Simulation summary

YVTe4 in P-6m2, at 1.5 GPa | PBEsol | electronic DOS in a window of about ±0.2 eV centered on the Fermi energy 0.559 states/eV per atom | spin polarization near the Fermi level 4.20 % | maximum atom-resolved spin moment 1.175 μB
SbTe2 in P-3m1 | r2SCAN (remark: doubtful: the k-mesh, or the interpolation on it, may be too coarse) | electronic DOS in a window of about ±0.2 eV centered on the Fermi energy 0.720 states/eV per atom | average band velocity magnitude at EF 7.900 10⁵ m/s
Pt2CuAl in P4/mmm | TPSS | electronic DOS in a window of about ±0.2 eV centered on the Fermi energy 0.183 states/eV per atom | average band velocity magnitude at EF 6.193 10⁵ m/s
titanium trifluoride (TiF3), sheet, +1% biaxial strain in its plane | WC | electronic DOS in a window of about ±0.2 eV centered on the Fermi energy 0.991 states/eV per atom | spin polarization near the Fermi level 100 % | maximum atom-resolved spin moment 0.730 μB
PtGe3Se3Te in P4/mmm, -2% uniaxial strain along [110] | LDA (remark: doubtful) | electronic DOS in a window of about ±0.2 eV centered on the Fermi energy 0.256 states/eV per atom
Al2NP in P-3m1 | LDA | electronic DOS in a window of about ±0.2 eV centered on the Fermi energy 0.282 states/eV per atom | average band velocity magnitude at EF 10.37 10⁵ m/s
CoNiCu in Imm2, +3% biaxial strain in the (100) plane, other dimensions held | PBEsol | electronic DOS in a window of about ±0.2 eV centered on the Fermi energy 1.232 states/eV per atom | average band velocity magnitude at EF 2.263 10⁵ m/s | spin polarization near the Fermi level -73.68 % | maximum atom-resolved spin moment 1.704 μB | E_strained − E_unstrained 26.07 meV per atom | half-trace of the in-plane stress tensor (compression negative) 12.19 GPa
TaNb4N5 in R-3m | r2SCAN | electronic DOS in a window of about ±0.2 eV centered on the Fermi energy 0.460 states/eV per atom
SrCaAl2O6 in P4/mmm, +1.5% uniaxial strain along [001], other dimensions held | r2SCAN | electronic DOS in a window of about ±0.2 eV centered on the Fermi energy 0.614 states/eV per atom
NaTl-type lithium aluminide, at 7.5 GPa | PBEsol | electronic DOS in a window of about ±0.2 eV centered on the Fermi energy 0.163 states/eV per atom | average band velocity magnitude at EF 5.358 10⁵ m/s
Ga2NP in R3m | PBE+D3(BJ) | electronic DOS in a window of about ±0.2 eV centered on the Fermi energy 0.076 states/eV per atom
RuCoNiSi6 in P3m1, +5.4% shear strain between [1-100] and [11-20] | vdW-DF-cx | electronic DOS in a window of about ±0.2 eV centered on the Fermi energy 0.372 states/eV per atom